{"formula": "c-silicon", "case": "(Fᵢ–Pt_Si) defect complex, charge +1, Cs but nearly C3v symmetry, local vibrational mode: the only one found about its light atoms, mainly a stretch of Si-F", "xc": "r²SCAN", "remark": "further local modes may be missing", "KE(defect F)/KE(mode)": 0.60, "kinetic energy fraction of the mode localized on a Si neighbor at 1.63 Å from the defect F": 0.39, "angle of the mode eigenvector to a ⟨111⟩ axis at the defect's fluorine atom [deg]": 1}